DFT results

## bare Cu(111), Br atom (bonded to 3 Cu of the surface; one of 3 alike) of reacted SbBr3 (split into Sb (on Cu) and 3 × Br (on Cu)), coverage 1.14 per nm²
PBEsol ΔSCF on r2SCAN+rVV10 geometries results
remark: not checked against measurements; other products may be lower
Br 3d5/2 binding energy shift relative to Br bonded to Sb in gas-phase SbBr3 (work function of the adsorbate-free surface added): -2.19 eV

## gaseous titanium tetrabromide (TiBr4), Br atom (bonded to Ti; one of 4 alike), isolated, in vacuum
all-electron r2SCAN ΔSCF on r2SCAN+rVV10 geometries results
Br 3d5/2 binding energy shift relative to Br bonded to H in gas-phase HBr: -1.27 eV